DFT results

| crystal | space group | system | theory | remark | result |
|---|---|---|---|---|---|
| α-O4Sr2V | - | point defect P_O (next to 1 V), sublattice concentration 1/20 | HSE03 | - | net spin magnetic moment per cell 4 Bohr magnetons; maximum atom-resolved spin moment 0.827 Bohr magnetons |
| Sm-type Li | - | (0001) slab, 22.3-Å-thick slab | PET-MAD-S 1.6 (machine-learned potential) | - | E_surf 0.52 J m⁻² |
| GdNbO4 | P2/c | (001) surface, 10.6 Å film | MACE-MPA-0+D3(BJ) (machine-learned potential) | doubtful | E_surf 1.20 J m⁻² |
| ordered Hf0.5Ti0.5S0.25Se1.75 | P3m1, trigonal | neutral point defect S_Se (site 5 of 7), 36-atom cell, μ_i = μ_i(pure element) | r2SCAN+D3(BJ) | - | defect formation enthalpy ΔH_f -0.53 eV |
| As2Te | P-3m1, trigonal | neutral point defect v_As (site 1 of 3), supercell of 63 atoms | rev-vdW-DF2 | doubtful | net spin magnetic moment per cell 0.001 Bohr magnetons; maximum atom-resolved spin moment 0.000 Bohr magnetons |
| Cd2OTe | I-42d, tetragonal | - | MACE-MPA-0 (machine-learned potential) | - | average volume per atom 24.5 Å3/atom |
| double perovskite La2LiO6Sb | - | (010) slab, 11.5-Å-thick slab | DFT-r2SCAN | - | ionisation energy 5.99 eV |
| CoC4N2H4Cl2 | Cmmm, orthorhombic | 2D sheet, layer number N = 1 | DFT-r2SCAN | - | maximum atom-resolved spin moment 2.595 Bohr magnetons |